compound & symmetry & case & theory & remark & result \\
\hline
ordered Hf0.5Zr0.5PtPd2 & P4/mmm & - & AM05 & doubtful: the average over energy may be far from the value at the Fermi level itself, and can even change the other way & density of electronic states g(E) within roughly 0.2 eV on either side of the Fermi level 0.288 states/eV per atom \\
Ni2Cu3Ag3Al2 & Pm & - & PBEsol+SOC & - & density of electronic states g(E) within roughly 0.2 eV on either side of the Fermi level 0.561 states/eV per atom; largest on-site spin moment 0.222 Bohr magnetons; largest single-atom μ_orb (magnitude) 0.024 Bohr magnetons \\
MnFePd2Ni4 & P4/mmm & +0.5% biaxial strain in the (001) plane & optB88-vdW & - & density of electronic states g(E) within roughly 0.2 eV on either side of the Fermi level 0.737 states/eV per atom; spin polarisation in the vicinity of the Fermi level -40.00 %; largest on-site spin moment 3.459 Bohr magnetons \\
TiNb3W3Al & R3 & +1.5% uniaxial strain along [11-20] & DFT (LDA) & - & density of electronic states g(E) within roughly 0.2 eV on either side of the Fermi level 0.666 states/eV per atom \\
PbGe7 & P-4m2 & - & TASK & - & density of electronic states g(E) within roughly 0.2 eV on either side of the Fermi level 0.013 states/eV per atom \\
CoAl3 & P6_3/mmc & +1.5% uniaxial strain along [0001] & HSE12s & - & density of electronic states g(E) within roughly 0.2 eV on either side of the Fermi level 0.146 states/eV per atom; ΔE vs. the undeformed cell 2.795 meV/atom; uniaxial stress (tension positive) 4.356 GPa \\
TaVGe & P-62m & - & DFT (LDA) & - & density of electronic states g(E) within roughly 0.2 eV on either side of the Fermi level 1.063 states/eV per atom; spin polarisation in the vicinity of the Fermi level -16.76 %; largest on-site spin moment 0.607 Bohr magnetons \\
NbMoTe4 & Amm2 & - & BEEF-vdW & - & density of electronic states g(E) within roughly 0.2 eV on either side of the Fermi level 0.672 states/eV per atom \\
NbRu2Al & P4/mmm & -1.5% biaxial strain in the (100) plane, other dimensions held & DFT-r2SCAN & - & density of electronic states g(E) within roughly 0.2 eV on either side of the Fermi level 0.281 states/eV per atom; mean magnitude of the group velocity on the Fermi surface 4.818 10⁵ m/s; ΔE vs. the undeformed cell 12.74 meV/atom; average in-plane stress (tensile positive) -9.202 GPa \\
AlBiTe & Cmc21 & on the lattice of AlBiSe & rev-vdW-DF2 & - & density of electronic states g(E) within roughly 0.2 eV on either side of the Fermi level 0.224 states/eV per atom \\
Pb2CdNSb & P4/mmm & - & WC+SOC & - & density of electronic states g(E) within roughly 0.2 eV on either side of the Fermi level 0.319 states/eV per atom \\
YNiGe2 & Cmcm & - & DFT-PBEsol & - & density of electronic states g(E) within roughly 0.2 eV on either side of the Fermi level 0.410 states/eV per atom \\
V2Se3Te & R3m & on the lattice of Mo2Se3Te & r²SCAN+rVV10 & - & density of electronic states g(E) within roughly 0.2 eV on either side of the Fermi level 0.171 states/eV per atom; spin polarisation in the vicinity of the Fermi level 2.16 %; largest on-site spin moment 1.151 Bohr magnetons \\
Hf5Zn3 & P4/mmm & - & OFR2 & - & density of electronic states g(E) within roughly 0.2 eV on either side of the Fermi level 0.628 states/eV per atom \\
Hf2CN & C2/m & - & BLYP & - & density of electronic states g(E) within roughly 0.2 eV on either side of the Fermi level 0.230 states/eV per atom \\
ZrVCu2Ga4 & P4mm & - & SOGGA & - & density of electronic states g(E) within roughly 0.2 eV on either side of the Fermi level 0.553 states/eV per atom \\
SbSO & I4/mmm & at 6 GPa & LDA+SOC & - & density of electronic states g(E) within roughly 0.2 eV on either side of the Fermi level 0.108 states/eV per atom \\
Ni3CuAl2 & P3m1 & -2.4% biaxial strain in the (11-20) plane & DFT-HSE06 & - & density of electronic states g(E) within roughly 0.2 eV on either side of the Fermi level 0.377 states/eV per atom; ΔE vs. the undeformed cell 10.94 meV/atom; average in-plane stress (tensile positive) -6.228 GPa \\
MgCoSn2 & Cmcm & on the lattice of MgIrSn2 & revTPSS & - & density of electronic states g(E) within roughly 0.2 eV on either side of the Fermi level 0.431 states/eV per atom \\
Ti3TaZn2C2 & P3m1 & - & HISS+SOC & - & density of electronic states g(E) within roughly 0.2 eV on either side of the Fermi level 0.377 states/eV per atom \\
lutetium & P6_3/mmc & +1.5% uniaxial strain along [11-20] & DFT-r2SCAN & - & density of electronic states g(E) within roughly 0.2 eV on either side of the Fermi level 1.645 states/eV per atom; mean magnitude of the group velocity on the Fermi surface 3.044 10⁵ m/s; ΔE vs. the undeformed cell 1.675 meV/atom; uniaxial stress (tension positive) 1.174 GPa \\
Ni2Ge & P-62m & on the lattice of Pt2Ge & DFT-r2SCAN & - & density of electronic states g(E) within roughly 0.2 eV on either side of the Fermi level 0.470 states/eV per atom \\
LaAu4Al3 & P4/mmm & - & DFT-PBEsol & - & density of electronic states g(E) within roughly 0.2 eV on either side of the Fermi level 0.540 states/eV per atom \\
MnVPt6Ni & Fmm2 & - & DFT-PBEsol & - & density of electronic states g(E) within roughly 0.2 eV on either side of the Fermi level 0.876 states/eV per atom; spin polarisation in the vicinity of the Fermi level -19.36 %; largest on-site spin moment 3.314 Bohr magnetons \\
orthorhombic iridium monosilicide & - & - & DFT-PBEsol & - & density of electronic states g(E) within roughly 0.2 eV on either side of the Fermi level 0.425 states/eV per atom \\
L12 NbCo3 & - & +1.6% uniaxial strain along [001], other dimensions held & DFT-PBEsol & - & density of electronic states g(E) within roughly 0.2 eV on either side of the Fermi level 0.971 states/eV per atom; mean magnitude of the group velocity on the Fermi surface 2.625 10⁵ m/s; ΔE vs. the undeformed cell 3.614 meV/atom; uniaxial stress (tension positive) 6.180 GPa \\
IrCoZnGa & F-43m & - & SCAN+rVV10 & - & density of electronic states g(E) within roughly 0.2 eV on either side of the Fermi level 0.299 states/eV per atom; mean magnitude of the group velocity on the Fermi surface 7.369 10⁵ m/s \\
Fe2In3 & P-3m1 & -1% biaxial strain in the (0001) plane & WC & - & density of electronic states g(E) within roughly 0.2 eV on either side of the Fermi level 0.468 states/eV per atom; spin polarisation in the vicinity of the Fermi level -44.61 %; largest on-site spin moment 2.268 Bohr magnetons; ΔE vs. the undeformed cell 2.550 meV/atom; average in-plane stress (tensile positive) -2.215 GPa \\
TaNbB3 & Amm2 & +1% uniaxial strain along [010] & DFT-r2SCAN & - & density of electronic states g(E) within roughly 0.2 eV on either side of the Fermi level 0.254 states/eV per atom; ΔE vs. the undeformed cell 1.218 meV/atom; uniaxial stress (tension positive) 3.973 GPa \\
WMoIrCu & Pmm2 & +1% uniaxial strain along [010] & vdW-DF2 & - & density of electronic states g(E) within roughly 0.2 eV on either side of the Fermi level 0.679 states/eV per atom; mean magnitude of the group velocity on the Fermi surface 4.208 10⁵ m/s \\
SnPtS2Te2 & P2/m & on the lattice of TiPtS2Te2 & DFT (LDA) & doubtful: it relaxed to a cell whose proportions differ from the given one's by over 8% & density of electronic states g(E) within roughly 0.2 eV on either side of the Fermi level 0.374 states/eV per atom \\
Ca2PtCuAl4 & Amm2 & on the lattice of Ba2PtCuAl4 & DFT-PBEsol & - & density of electronic states g(E) within roughly 0.2 eV on either side of the Fermi level 0.462 states/eV per atom; Voigt–Reuss–Hill shear modulus 21.68 GPa; isotropic Young's modulus in the Voigt–Reuss–Hill (VRH) scheme 48.78 GPa; ν_H 0.125; longitudinal wave speed c_L in a polycrystal 3.561 km/s; polycrystalline transverse sound velocity 2.331 km/s \\